Simulation summary

Within r²SCAN, harmonic, Sc16ZnCa7Se32 [C2/m, No. 12] is found to have a frequency of the lowest-lying optic mode at the Brillouin-zone centre (r²SCAN, imaginary taken as negative) of -61 cm-1, a r2SCAN maximum zone-center phonon frequency without the nonanalytic correction of 299 cm-1, a minimum r2SCAN phonon frequency at cell-doubling zone-boundary points (negative if imaginary) of -42 cm-1, a r2SCAN imaginary soft-mode frequency (most negative value, 0 if none) of -61 cm-1 and a highest phonon frequency calculated with r2SCAN of 313 cm-1.

The (010) face of SnPdHo [Pnma, No. 62] was studied in r²SCAN, where its vacuum work function equals 3.98 eV.

The (100) surface of zircon-type ScVO4 [I41/amd] (on: anion) was studied in r²SCAN+U, where its adsorption energy of atomic hydrogen on a surface anion equals -0.09 eV.

The (102) face of Cu6ZrSi2 [P4/mmm, No. 123] was studied in RPBE, where its E_surf equals 1.25 J/m^2.

Within r²SCAN, SnHf2B [P6_3/mmc, No. 194] is found to have a density of 10.84 g/cc, a cohesive energy of the solid of 6.18 eV per atom and a density of states at the Fermi level of 0.249 per eV per atom.

SnPd6Sb [P4/mmm, No. 123] was studied in r²SCAN, where its V/N equals 16.1 Å^3/atom.

Within r²SCAN, a Ni interstitial in dihafnium selenide (Hf2Se) [P6_3/mmc, No. 194] is found to have a Ni–host binding energy for a single guest atom of -1.00 eV, a lattice volume expansion due to a single nickel interstitial of 16.6 Å3 and a net cell magnetic moment change ΔM for one added Ni atom of 0.00 μ_B.

The (101) face of Cd8CuSb15 [P1, No. 1] was studied in r²SCAN+rVV10 (remark: perhaps lowered by a distortion), where its E_surf equals 0.51 J/m^2.

Within r²SCAN, chalcopyrite copper aluminium disulphide is found to have a donor level depth EC − ED (hydrogenic model) of 99.7 meV, a hydrogenic donor radius of 9.0 Å and an effective static dielectric constant seen by a point charge of 7.9.

Within a fit to the RPA's screening (on r²SCAN's bands), InMg2AgTe4 [I-42m, No. 121] is found to have a screening parameter μ of 1.11 Å⁻¹.

Within r²SCANh, ordered Cd0.0625Zn0.9375AlON [Cm, No. 8] is found to have a formation enthalpy of -1.70 eV per atom.

Within r²SCAN, NiSc4Te [P2_1/m, No. 11] is found to have a formation enthalpy of -0.62 eV per atom.

Experimentally, Ni2ZrSn (Fm-3m) has a band gap of 0 eV (Heusler, a metal, no gap). Ni2ZrSn [Fm-3m] was studied in r²SCAN, where its calculated band gap Eg equals 0.00 eV.

Within r²SCAN, Ca2O2F2 [Cmce, No. 64] is found to have a bulk modulus of 99 GPa.

Within r²SCAN+rVV10, the (2-1-11) face of Ag2Pd7 [P-31m, No. 162] is found to have an E_surf of 1.70 J/m^2.

Within r²SCANh, ZrSrN2 [R-3m, No. 166] is found to have a calculated minimum direct energy gap of 1.72 eV, a calculated Eg^SOC of 1.16 eV, a density of 5.92 g/cc and an E_hull (compound itself excluded from the hull) of -88 meV/atom.

The (11-20) face of CuPt-ordered Ga0.5Al0.5As [R3m, No. 160] was studied in r²SCAN, where its ΔE_ads of undissociated H2 at the r²SCAN level equals -0.06 eV.

Zn2MgTe3 [Cc, No. 9] was studied in G0W0 from r²SCAN, where its quasi-particle gap from single-shot GW equals 3.00 eV.

Within r²SCAN, the (101) face of CoTiSi [Pnma, No. 62] (remark: on (101), N next to Ti, H to Co and Ti) is found to have an Ea(NH3* dissociation, r2SCAN) of 0.59 eV and an ETS for NH3 dissociation in r2SCAN of -0.69 eV.

C4N6 [Cmce, No. 64] was studied in r²SCAN, where its bulk modulus equals 6 GPa.

The (10-12) face of ZnPdZr [P6_3/mmc, No. 194] was studied in r²SCAN, where its E_surf equals 1.56 J/m^2.

Within r²SCAN, PdNa3 [Fm-3m, No. 225] is found to have a calculated band gap Eg of 0.00 eV.

NaSbTe2 [R-3m, No. 166] was studied in G0W0 from r²SCAN (with r²SCAN's spin-orbit coupling added), where its calculated minimum direct band gap (G0W0+SOC) equals 1.29 eV and its calculated difference between the direct and fundamental band gaps (G0W0+SOC) equals 0.19 eV.

Within r²SCAN, Al24Sr16O48Se3Br [F-43m, No. 216] is found to have a formation enthalpy of -3.23 eV per atom.

Within r²SCAN, harmonic, Ba3Ag4As4 [Immm] (element: Ag) is found to have a frequency of the lowest-lying optic mode at the Brillouin-zone centre (r²SCAN, imaginary taken as negative) of 26 cm-1, a r2SCAN maximum zone-center phonon frequency without the nonanalytic correction of 210 cm-1, a minimum r2SCAN phonon frequency at cell-doubling zone-boundary points (negative if imaginary) of -11 cm-1, a r2SCAN imaginary soft-mode frequency (most negative value, 0 if none) of -11 cm-1 and a highest phonon frequency calculated with r2SCAN of 210 cm-1.

The (01-12) surface of La2Au17 [R-3m] was studied in r²SCAN, where its vacuum work function equals 4.63 eV.

The (100) face of PtSe4 [P2_1/c, No. 14] was studied in RPBE (remark: on (100), next to Se), where its RPBE activation energy for CO2 dissociation from the gas phase equals 3.588 eV and its DFT-RPBE transition state energy for dissociative chemisorption of CO2 equals 3.59 eV.

Within r²SCAN, Y2Ti2O5S2 [I4/mmm] is found to have a minimum surface energy among terminations of the (001) plane of 0.328 J/m^2.

Within r²SCAN+rVV10, anti-CdI2-type dititanium monoxide is found to have a calculated band gap Eg of 0.00 eV.

Mo2MgO4 [Fd-3m, No. 227] was studied in r²SCAN, where its formation enthalpy equals -2.07 eV per atom.

Within r²SCAN, Ga2GeSe [I-42d, No. 122] (temperature: 300, doping: 20) is found to have a calculated band gap with SOC (negative for band overlap) of 0.79 eV.

Within r²SCAN, the (10-14) surface of CaTiO3 [R-3] is found to have an E_surf of 1.00 J/m^2.